DFT results

crystal & space group & case & method & remark & result \\
\hline
zinc-blende Si$_{0.5}$Ge$_{0.5}$ & F-43m & W interstitial defect (W$_\text{i}$), an ordered alloy, charge +1, spin 1/2, about C3v symmetry, nucleus: W with 4 Si at 2.44 to 2.52 Å and 6 Ge at 2.79 to 2.87 Å, part of the defect and with the most spin & HSE06 hybrid DFT & sensitive to the k-mesh & N↑ − N↓ in the atom's Voronoi cell 0.404 electrons; PAW-sphere s spin population of the atom 0.027 electrons; p-projected spin magnetization within the atom's PAW sphere 0.001 electrons; d-projected spin magnetization within the atom's PAW sphere 0.329 electrons \\
a-InGaZnO (In:Ga:Zn = 3:1:1) & - & O atom (bonded to 2 In, 1 Ga and 1 Zn; to 1 In, 1 Ga and 1 Zn without the defect; 2.96 Å from the defect) at an O vacancy holding two H (charge +2; as one H on metal and a hydroxyl; the missing O was bonded to 4 In; nearest metals In at 2.1 Å, In at 2.5 Å, In at 2.6 Å, In at 3.1 Å and In at 3.7 Å) & HSE06 on r²SCAN geometries & such values missed their lab check; a learned potential made the glass; the sign means little, as η is near 1 & nuclear quadrupole coupling constant C_Q of ¹⁷O -2.79 MHz \\
O-decorated V_N near the interface between Si$_{3}$N$_{4}$ and the polar GaN surfaces & - & a-Si$_{3}$N$_{4}$/GaN(0001) Ga-face, interface 1, 1.5 Å into the a-Si$_{3}$N$_{4}$ & HSE06 hybrid DFT & one site in one model; the defect moves or rebonds away from this site; this method missed its lab check & defect transition level (+1/-1) above E$_{V}$ of GaN 2.62 eV \\
C & Fd-3m & As on C's site next to N on C's site, charge +1, spin 1/2, about Cs symmetry, nucleus: C with 4 C at 1.53 to 1.54 Å, 3.71 Å from the atom with the most spin, mean of 2 alike & DD-PBE0 on HSE06 geometries & - & isotropic ¹³C hyperfine coupling constant 12.9 MHz; anisotropic ¹³C HFC A$_{aniso}$ (A∥ = A$_{iso}$ + 2A_aniso) 1.31 MHz; N↑ − N↓ in the atom's Voronoi cell 0.010 electrons \\